DFT results

compound, space group, method, net spin moment [μ_B/atom]
Fe2IrCu, Cmmm, r2SCAN, 0.0